orthorhombic TlBiMo2O6 (Pmm2) | r2SCAN+rVV10 | longest distance from O to its first shell of neighbours: 2.220 Å
monoclinic HfZrO4 (Pc), at a pressure of 8 GPa | DFT-r2SCAN | longest distance from O to its first shell of neighbours: 2.211 Å | change in volume: -4.705 %
HfTiO4 (Pc), -0.5% biaxial strain in the (001) plane | DFT-PBE | longest distance from O to its first shell of neighbours: 2.180 Å | strain normal to the (001) plane: 0.492 %
Ta2NbVO10 (Pm), at 3 GPa | DFT-r2SCAN | longest distance from O to its first shell of neighbours: 2.202 Å | change in volume: -1.611 %
Sr2LaNbO6 (Pmm2), -1.5% biaxial strain in the (001) plane | DFT-PBEsol | longest distance from O to its first shell of neighbours: 2.351 Å | strain normal to the (001) plane: 1.834 %
orthorhombic MgZnO2 (Pmma) | PBE+D3(BJ) | longest distance from O to its first shell of neighbours: 2.159 Å
orthorhombic CaNb2O6 (Pbcn) | DFT (LDA) | longest distance from O to its first shell of neighbours: 2.056 Å
orthorhombic NbO2 (Pbca), +1% biaxial strain parallel to (001) | DFT-PBE | longest distance from O to its first shell of neighbours: 2.221 Å | strain normal to the (001) plane: -0.739 %
Sn5Ge3O8 (Cm), at 0.5 GPa | rev-vdW-DF2 (remark: doubtful: the cell's symmetry or starting geometry may have kept it from a lower structure) | longest distance from O to its first shell of neighbours: 2.431 Å | change in volume: -2.046 %
orthorhombic Pb3ZrTi2O9 (Cmmm), at a pressure of 4 GPa | DFT-r2SCAN | longest distance from O to its first shell of neighbours: 2.083 Å | change in volume: -2.218 %
ferroelectric orthorhombic ZrO2, +2% biaxial strain parallel to (001) | DFT-r2SCAN | longest distance from O to its first shell of neighbours: 2.352 Å | strain normal to the (001) plane: -1.077 %
alpha-NaVO3 (C2/c), -0.5% biaxial strain parallel to (100) | DFT-PBEsol | longest distance from O to its first shell of neighbours: 1.800 Å | strain normal to the (100) plane: 0.455 %